DFT results

| crystal | space group | case | method | remark | result |
|---|---|---|---|---|---|
| Sr4Sb2N | - | (100)-oriented film, ≈10-Å-thick layer, indices in the ordered crystal's lattice basis | BEEF-vdW | - | density of states within about 0.2 eV of the Fermi energy 1.076 states/eV per atom |
| (010) Ba2Se3 surface | P-1 | d_slab = 19.6 Å | PBEsol+D3(BJ) | - | VBM depth below vacuum 3.5 eV |
| Ca3YAl8 | P3m1 | sodium-on-calcium substitution (NaCa) (next to 12 Al and 4 Ca), site fraction 1/9 | DFT-PBEsol | - | energy of substitution 1.1 eV |
| WRu2Si | - | (110)-oriented film, thickness ≈ 8 Å, indices referred to the ordered cell, Ni substituted for the outermost Ru | DFT-PBEsol | doubtful | density of states within about 0.2 eV of the Fermi energy 0.610 states/eV per atom |
| Pd3Ni3Ag2Sn4 | P2/m | neutral Ni vacancy (11-fold site), 24-atom cell, from the pure elements | DFT-HSE06 | doubtful: it includes the strain energy of another functional's geometry | E_form 0.3 eV |
| Pd2NiAu | P4/mmm | - | AM05 | doubtful: the average over energy may be far from the value at the Fermi level itself, and can even change the other way | spin polarization near E_F -50.70 % |
| Be12W | I4/mmm | neutral beryllium vacancy (VBe) (12-fold site), 52-atom host supercell | DFT-r2SCAN | - | average outward displacement of the defect's nearest neighbors -0.014 Å; largest displacement magnitude among host-lattice atoms 0.119 Å |
| Rb2LiAsO4 | P2_1 | cesium-on-rubidium substitution (CsRb) (7-fold site), site fraction 1/8 | DFT-r2SCAN | - | energy of substitution 0.1 eV |
| (100) ordered ZnSn0.5Ge0.5As2 surface | I-4 | d_slab = 14.4 Å | HSEsol | - | calculated min. direct gap 1.034 eV |
| AuAl | P4/nmm | neutral gold vacancy (VAu), 32-atom host supercell | DFT-r2SCAN | - | average outward displacement of the defect's nearest neighbors -0.124 Å; largest displacement magnitude among host-lattice atoms 0.171 Å |
| Ti4CoIr3Ge4 | Pm | - | DFT-r2SCAN | - | E_f -0.7 eV/atom |
| (010) MgCdHgTe3 surface | Cm | d_slab = 4.6 Å | MACE-MPA-0 (machine-learned potential) | - | surface energy 0.2 J/m2 |
| Ag4CdGe2S7 | Cc | selenium-on-sulfur substitution (SeS) (site 2 of 7), site fraction 1/14 | DFT-HSE06 | - | calculated widest gap in the density of states around E_F 1.701 eV; calculated highest occupied to lowest unoccupied eigenvalue gap 1.701 eV |
| hexagonal Ti3Sn | - | - | DFT-PBEsol | - | E_f -0.4 eV/atom |
| ordered Hg0.6Zn0.4Te | Imm2 | - | DFT-PBEsol | - | E_f -0.2 eV/atom |
| ScNi2B | P3_212 | iron-on-nickel substitution (FeNi), site fraction 1/18 | MACE-MPA-0+D3(BJ) (machine-learned potential) | - | energy of substitution 0.4 eV |
| (10-11) hexagonal Gd2O2S surface | - | d_slab = 8.9 Å | DFT-PBEsol | - | VBM depth below vacuum 2.0 eV |
| Co7Pd4Ni3 | P3m1 | Zn substituting for Co (site 1 of 7), 14.3% Zn | PBEsol+SOC | - | density of states within about 0.4 eV of the Fermi energy 1.211 states/eV per atom; total spin moment m_s of the cell 13.26 μ_B; largest atomic spin magnetic moment 1.822 μ_B; maximum absolute site-resolved orbital moment m_orb 0.093 μ_B |
| NiAs-type PtSn | - | titanium-on-platinum substitution (TiPt), site fraction 1/16 | r2SCAN+SOC | - | density of states within about 0.4 eV of the Fermi energy 0.404 states/eV per atom |
| ZrPd12Bi3 | P4/mmm | neutral krypton interstitial (Kr_i), 32-atom supercell, referenced to the pure elements | DFT-r2SCAN | doubtful | E_form 6.0 eV |
| CaPtAl | - | (10-10)-oriented film, ≈12-Å-thick layer, indices in the ordered crystal's lattice basis | DFT-PBEsol | doubtful | density of states within about 0.2 eV of the Fermi energy 0.488 states/eV per atom |
| (100) Ti5Au2Al surface | I4/mmm | d_slab = 10.0 Å | DFT-PBEsol | - | surface energy 1.9 J/m2 |
| (110) MgY2Ag surface | P4/mmm | d_slab = 13.0 Å | DFT-HSE06 | - | calculated band gap 0.0 eV |
| Mg3Cd3S4Te2 | Pm | - | HLE17 | - | calculated widest gap in the density of states around E_F 1.832 eV; calculated highest occupied to lowest unoccupied eigenvalue gap 1.832 eV |
| Hf2FeCo6 | C2/m | - | DFT-r2SCAN | - | average distance from Co to its 8 nearest neighbors 2.528 Å |
| famatinite Cu3SbS4 | I-42m | - | DFT-HSE06 | - | density of states within about 0.4 eV of the Fermi energy 0.009 states/eV per atom |
| MgPbBr4 | P2/m | two-dimensional crystal, 1 layer thick | DFT (LDA) | - | CBM depth below vacuum 4.0 eV |
| ordered In0.5Al0.5Cl3 | - | sulfur-on-chlorine substitution (SCl) in a sheet, site fraction 1/24 | DFT-HSE06 | - | calculated widest gap in the density of states around E_F 2.410 eV; calculated highest occupied to lowest unoccupied eigenvalue gap 2.410 eV; total spin moment m_s of the cell 1 μ_B; largest atomic spin magnetic moment 0.672 μ_B |
| SrPtWO6 | P312 | - | DFT-HSE06 | - | volume 14 Å3/atom |
| CsNa2P | Pmmn | neutral sodium self-interstitial (Na_i), 32-atom host supercell | DFT-HSE06 | - | calculated widest gap in the density of states around E_F 0.792 eV; calculated highest occupied to lowest unoccupied eigenvalue gap 0.000 eV |
| ordered Hf2.5Zr3.5FeNi | C2 | - | DFT-r2SCAN | - | density of states within about 0.4 eV of the Fermi energy 0.972 states/eV per atom; spin polarization near E_F -9.68 %; largest atomic spin magnetic moment 1.292 μ_B |
| MgLaScIn | F-43m | neutral scandium antisite on the lanthanum site (ScLa), 32-atom host supercell | DFT-PBEsol | - | density of states within about 0.4 eV of the Fermi energy 0.821 states/eV per atom |